Calculated properties

- Y4Ga2O (space group I4/mmm), (100) surface, 9.0 Å film: r²SCAN density of states N(E) averaged over approximately E_F ± 0.2 eV 0.572 states/eV per atom
- AgZnGa(11-20) surface (space group P3m1), 8.8 Å film: HSE06 calculated band gap 0.0 eV
- MgScCu2, (10-10) film, about 11 Å thick (on the ordered crystal's own axes), with Pd for the outermost Cu: HSE06 calculated band gap 0.0 eV
- VAlF5(001) surface (space group Immm), 3.8 Å film: r2SCAN+D3(BJ)-ATM largest local magnetic moment (spin contribution) 2.505 μ_B
- PdSiS3 (space group C2/m): rev-vdW-DF2 median optical excitation energy 4.395 eV
- delafossite ScCuO2 (space group R-3m), Ca at the Sc position, 1 in 7: PBEsol ΔE_sub 2.6 eV
- CuBiO3, thin (001)-oriented layer, about 13 Å thick (on the ordered crystal's own axes), with P for the outermost Bi: PBEsol conduction band minimum below the vacuum level 6.5 eV
- B1 neptunium monosulfide(001) surface, 13.5 Å film: PBEsol+SOC magnetic moment per atom 1.6 Bohr magnetons per atom